Simulation summary

| crystal | case | method | remark | Arrhenius activation energy of the reaction from the adsorbed state (250 °C) [eV] | log10 of the rate constant of the reaction from the adsorbed state in s⁻¹ (250 °C) | log10 of the reverse rate constant in s⁻¹ (250 °C) | log10 of the reaction probability per collision (250 °C) |
|---|---|---|---|---|---|---|---|
| amorphous HfO2 surface with an OH density of 6.7 nm⁻² | reaction O-H* + Hf(MeCp)2Me(OMe) → O-Hf(MeCp)2(OMe)* + CH4 (Hf(MeCp)2Me(OMe) = methoxo(methyl)bis(methylcyclopentadienyl)hafnium) at a full inhibitor layer of ethanol (bound by EtOH + OH* → C2H5O* + H2O; 5.9 per nm²), less one molecule per cell,, cell footprint 1.19 nm², gas pressure set to 10 Pa | transition-state theory on ωB97M-V//r²SCAN+rVV10 | not checked against measurements; a spectator ligand has slipped on or left its metal; one patch of a glass that a learned potential made; with estimated vibrations | 2.54 | -14.4 | -5.5 | -23.5 |